Task: estimate the harmonic transition-state theory on RPBE//rev-vdW-DF2 result for the reaction Ru(CH2CHCHCH2)(PhEt)* → Ru(PhEt)* + CH2CHCHCH2* on Ru(0001) precovered with 5.0 O per nm² (1.59 nm² cell, PhEt: ethylbenzene) (remark: a pose with a barely broken bond is lower; an adsorbed state may be short-lived; the barrier may be far too high, as the path may not begin at the reactant's lowest pose; DFT didn't follow the whole path; may be too fast, as any rise to the separated fragments isn't counted; the reactant is unbound in this method, so this means little).
Answer: log10 of the forward rate constant in s⁻¹ (200 °C) 4.4, log10 of the forward rate constant in s⁻¹ (300 °C) 6.2 and log10 of the forward rate constant in s⁻¹ (400 °C) 7.4

Q: What does harmonic transition-state theory on rev-vdW-DF2 give for the reaction CH3CH(CH3)OH* → CH3CH(CH3)O* + H* on Rh(111) precovered with 1.9 (EtCp) per nm² (1.57 nm² cell) (remark: this method missed its lab check on clean surfaces' barriers; may be too fast, as any rise to the separated fragments isn't counted)?
A: The log10 of the forward rate constant in s⁻¹ (200 °C) is 7.7, the log10 of the forward rate constant in s⁻¹ (300 °C) is 8.6 and the log10 of the forward rate constant in s⁻¹ (400 °C) is 9.1.

Task: estimate the harmonic transition-state theory on r2SCAN+rVV10//rev-vdW-DF2 result for the Ir(acac)3* → Ir(acac)2* + acac* step on iridium (111) bearing 3.7 adsorbed CH$_{3}$ per nm² (1.61 nm² cell, acac: acetylacetonate) (remark: the same calculation in rev-vdW-DF2 missed its lab check on clean surfaces' barriers; DFT didn't follow the whole path; may be too fast, as any rise to the separated fragments isn't counted).
Answer: log10 of the forward rate constant in s⁻¹ (200 °C) -2.2, log10 of the forward rate constant in s⁻¹ (300 °C) 0.6 and log10 of the forward rate constant in s⁻¹ (400 °C) 2.5

Q: What does harmonic transition-state theory on rev-vdW-DF2 give for the reaction Mo(CH2CHCH2)Cp(CO)2* → Mo(CH2CHCH2)Cp(CO)* + CO* on Mo(321) precovered with 10.8 H per nm² (1.67 nm² cell) (remark: this method missed its lab check on clean surfaces' barriers; an adsorbate's ring lies on the surface, and has nearly left its metal; the saddle has no imaginary mode on a rigid slab; may be too fast, as any rise to the separated fragments isn't counted)?
A: The log10 of the forward rate constant in s⁻¹ (200 °C) is 9.2, the log10 of the forward rate constant in s⁻¹ (300 °C) is 10.0 and the log10 of the forward rate constant in s⁻¹ (400 °C) is 10.6.

Q: What does harmonic transition-state theory on optB88-vdW//rev-vdW-DF2 give for breakdown of Al(CH$_{3}$)F already adsorbed on Al/Ru-terminated RuAl(110) into AlF* and CH$_{3}$* (remark: the same calculation in rev-vdW-DF2 missed its lab check on barriers; no saddle, as the path falls straight to the products)?
A: The log10 of the forward rate constant in s⁻¹ (200 °C) is 12.2, the log10 of the forward rate constant in s⁻¹ (300 °C) is 12.2, the log10 of the forward rate constant in s⁻¹ (400 °C) is 12.2 and the log10 of the backward rate constant in s⁻¹ (300 °C, per site at unit coverages) is 11.0.